DFT results

Calculations on IrCo₂Ni [P-6m2, No. 187] with HSE03 yield a density of states within about 0.2 eV of the Fermi energy of 0.340 states/eV per atom, a spin polarization near the Fermi level of -28.22 % and a maximum local spin moment of 2.189 μ_B.
Calculations on a (100) film of InGaN2 (about 8 Å thick ({11-20} on the underlying hexagonal axes), with Y for the outermost In) with vdW-DF3-opt2 yield a valence band maximum below the vacuum level of 4.21 eV.
Calculations on the (010) surface of Ca3Ga2Ge2 [Immm] (11.1 Å film) with r2SCAN yield an E_vac − E_F of 3.62 eV.
Calculations on HfO₂ (100) [Pmn2₁, No. 31] (6.8 Å film) with HSE12s yield a computed E_g of 5.26 eV. In the lab, bulk HfO2 (phase not stated) shows a band gap of 5.8 eV (approximate).
With HSE06+D3(BJ), we obtain for TiCl₂ [R3m, No. 160] a computed smallest direct gap of 1.553 eV and a hole effective mass m_h* harmonically averaged over directions of 0.665 m_0.
With r2SCAN, we obtain for Co₈Sn [I4/mmm, No. 139] a lattice parameter a of 7.674 Å, a length of lattice vector c of 3.622 Å, a density ρ of 9.188 g cm⁻³, an average nearest-neighbour interatomic distance of 2.411 Å and a closest atom–atom distance of 2.382 Å.
Calculations on CaCuSn (100) [P4/nmm, No. 129] (11.1 Å film) with HSE06 (remark: doubtful: it includes the strain energy of another functional's geometry) yield a surface energy per unit area of 0.81 J/m².
Calculations on Mgᵢ⁰ in Sr₂MgIr₄Sb₃ [P-4m2, No. 115] (30-atom cell) with r2SCAN yield a density of states within about 0.4 eV of the Fermi energy of 0.444 states/eV per atom.
With r2SCAN, we obtain for TiMo (010) [Pmmn, No. 59] (6.7 Å film) a surface energy per unit area of 2.50 J/m².
Calculations on a sheet of Ta2W2MoS10 [Cm] (2 layers) with HSE06+D3(BJ) (remark: doubtful) yield a CBM depth below vacuum of 5.67 eV.
Calculations on Ta₄Al₂CN (11-20) [P-3m1, No. 164] (4.5 Å film) with HISS yield an E_vac − E_F of 3.83 eV.
Calculations on Seᵢ⁰ in ZrReSe₄ [P-1, No. 2] (36-atom cell) with vdW-DF3-opt1 yield a density of states within about 0.4 eV of the Fermi energy of 0.423 states/eV per atom.